Calculated properties

DFT-r2SCAN run on amorphous In-Zn mixed oxide with a molar In-to-Zn ratio of 1:2, O atom (bonded to 1 In and 3 Zn; 3.72 Å from the defect) at an O vacancy (charge +2; the missing O was bonded to 3 In and 1 Zn; nearest metals In at 2.3 Å, Zn at 2.5 Å, In at 2.7 Å, In at 3.2 Å and In at 3.3 Å) (remark: not checked against measurements; a learned potential made the glass; without the cell's charged background, about 0.2 eV higher per unit of positive charge; with the core hole its sign may differ) finished: initial-state O 1s binding-energy shift (relative to its element's mean in the defect-free film) = 0.20 eV, initial-state O 1s binding-energy shift (relative to the same atom without the defect) = 0.05 eV
DFT-r2SCAN run on a-InGaZnO (In:Ga:Zn = 5:1:3), O atom (of a hydroxyl; neighbours Ga at 1.89 Å (which has 4 O), In at 2.16 Å (6 O); H at 1.010 Å; 1.01 Å from the defect) at interstitial H (charge -1; as a hydroxyl; nearest metals Ga at 2.4 Å, Ga at 2.5 Å, In at 2.6 Å, Zn at 3.0 Å and In at 3.1 Å) (remark: not checked against measurements; a learned potential made the glass; it may ionize in a larger cell; metals trap two of the electrons, and in HSE06 such forms are almost never as stable as charge +1; includes a lasting rearrangement of the glass; without the cell's charged background, about 0.2 eV higher per unit of positive charge; with the core hole its sign may differ) finished: initial-state O 1s binding-energy shift (relative to its element's mean in the defect-free film) = 1.00 eV, initial-state O 1s binding-energy shift (relative to the same atom without the defect) = 1.05 eV
DFT-r2SCAN run on a-InGaZnO (In:Ga:Zn = 2:2:1), O atom (bonded to 2 In and 1 Ga; 3.18 Å from the defect) at interstitial H (charge -1; as a hydroxyl; nearest metals Ga at 2.4 Å, Zn at 2.6 Å, Zn at 2.6 Å, In at 2.8 Å and Ga at 2.9 Å) (remark: not checked against measurements; a learned potential made the glass; it may ionize in a larger cell; metals trap two of the electrons, and in HSE06 such forms are almost never as stable as charge +1; without the cell's charged background, about 0.2 eV higher per unit of positive charge; with the core hole its sign may differ) finished: initial-state O 1s binding-energy shift (relative to its element's mean in the defect-free film) = -0.30 eV, initial-state O 1s binding-energy shift (relative to the same atom without the defect) = -0.05 eV
DFT-r2SCAN run on InGaZnO4 (amorphous, low density, 5.53 g/cm³), O atom (bonded to 1 In, 1 Ga and 2 Zn; 2.70 Å from the defect) at an O vacancy holding one H (charge -1; as H on metal; the missing O was bonded to 2 In, 1 Ga and 1 Zn; nearest metals Zn at 1.6 Å, In at 2.0 Å, In at 2.7 Å, Ga at 3.3 Å and Zn at 3.4 Å) (remark: not checked against measurements; a learned potential made the glass; metals trap two of the electrons, and in HSE06 such forms are almost never as stable as charge +1; includes a lasting rearrangement of the glass; without the cell's charged background, about 0.2 eV higher per unit of positive charge; with the core hole its sign may differ) finished: initial-state O 1s binding-energy shift (relative to its element's mean in the defect-free film) = 0.16 eV, initial-state O 1s binding-energy shift (relative to the same atom without the defect) = -0.05 eV